## Co3Ni5Si4 (space group P3m1), with the lattice vectors of Co3Ni5Ge4
DFT-r2SCAN results
density of states within about 0.4 eV of the Fermi energy: 0.556 states/eV per atom
degree of spin polarisation around EF: -23.48 %
maximum spin magnetic moment on a single atom: 1.460 μ_B

## Ge6PbTe8 (space group R-3)
rev-vdW-DF2 results
density of states within about 0.4 eV of the Fermi energy: 0.394 states/eV per atom